We ran r2SCAN+rVV10 on the reaction Si-O + H2S → Si-SH + H-O of one molecule with one Si-O bond in organosilicate glass (SiCOH) with CH2 as a quarter of its bridges (modelled as Si32C16O48H32) (at one 1.63 Å bond picked as typical, with the attacked Si bonded to 4 O, and the leaving O to 2 Si at an angle of 144° to the bond, at the transition state) (remark: the glass is a bond-switching model) and found that its imaginary frequency ωi of the unstable mode in an otherwise rigid glass is 102 cm⁻¹, its Si–O distance (attacked atom to leaving atom) is 2.04 Å, its separation between the Si under attack and the incoming molecule's S is 2.32 Å, its distance between the attacking molecule's sulfur and the transferring hydrogen is 2.22 Å and its r(leaving O···transferred H) is 0.98 Å.
When the reaction Ti-O + H2 → Ti-H + H-O of one molecule with one Ti-O bond in a-SrTiO3 (at one 1.84 Å bond picked for a low product, with the attacked Ti bonded to 5 O, and the leaving O to 1 Ti and 4 Sr at angles of 89°, 95°, 105° and 159° to the bond, at the transition state) is calculated with r2SCAN+rVV10 (remark: a learned potential made the glass; other bonds change too; reducing the cations instead may be far more favourable; the attacked bond doesn't fully break), the imaginary frequency ωi of the unstable mode in an otherwise rigid glass is 839 cm⁻¹, the Ti–O distance (attacked atom to leaving atom) is 2.03 Å, the distance from the molecule-derived attacking H to the attacked Ti site is 2.14 Å, the d(H_attacking–H_transferred) is 0.96 Å and the r(leaving O···transferred H) is 1.30 Å.
We ran r2SCAN+rVV10 on the reaction Si-CH3 + H2S → Si-SH + CH4 of one molecule with one Si-CH3 bond in organosilicate glass (SiCOH) with CH3/Si = 1 (Si22C22O33H66 model) (at one 1.85 Å bond picked for a low product, with the attacked Si bonded to 2 O and 2 C, and the leaving C to 3 H and 1 Si at angles of 111°, 111° and 112° to the bond, at the transition state) (remark: the glass is a bond-switching model) and found that its imaginary frequency ωi of the unstable mode in an otherwise rigid glass is 864 cm⁻¹, its Si–C distance (attacked atom to leaving atom) is 2.21 Å, its separation between the Si under attack and the incoming molecule's S is 2.85 Å, its distance between the attacking molecule's sulfur and the transferring hydrogen is 1.79 Å and its r(leaving C···transferred H) is 1.31 Å.
We ran r2SCAN+rVV10 on the reaction Ge-S + NH3 → Ge-NH2 + H-S of one molecule with one Ge-S bond in amorphous GeS2 (at one 2.23 Å bond picked as typical, with the attacked Ge bonded to 4 S, and the leaving S to 2 Ge at an angle of 109° to the bond, at the transition state) (remark: a learned potential made the glass; a higher saddle may lie on the way) and found that its imaginary frequency ωi of the unstable mode in an otherwise rigid glass is 200 cm⁻¹, its Ge–S distance (attacked atom to leaving atom) is 3.14 Å, its separation between the Ge under attack and the incoming molecule's N is 1.85 Å, its distance between the attacking molecule's nitrogen and the transferring hydrogen is 2.01 Å and its r(leaving S···transferred H) is 1.37 Å.
We ran r2SCAN+rVV10 on the reaction P=O + H2 → P(H)-OH of one molecule with one P=O bond in Si32P4O74 model of phosphosilicate glass with one phosphorus atom per eight silicon atoms (at one 1.45 Å bond picked as typical, with the attacked P bonded to O at 1.45, O at 1.55, O at 1.58 and O at 1.58 Å, and the double bond's O to 1 P, at the transition state) (remark: the glass is a bond-switching model) and found that its imaginary frequency ωi of the unstable mode in an otherwise rigid glass is 1527 cm⁻¹, its interatomic distance of the attacked P from the double-bond O is 1.54 Å, its distance from the molecule-derived attacking H to the attacked P site is 1.80 Å, its d(H_attacking–H_transferred) is 1.09 Å and its d(O–H) between the double bond's O and the transferred H is 1.21 Å.